Calculated properties

crystal; symmetry; case; functional; density of electronic states g(E) within roughly 0.2 eV on either side of the Fermi level [states/eV per atom]; maximum site-projected spin moment [μB]
Ni5Fe (0 1 0); Cmmm; 15.6 Å thick film; HSEsol; 0.266; 3.448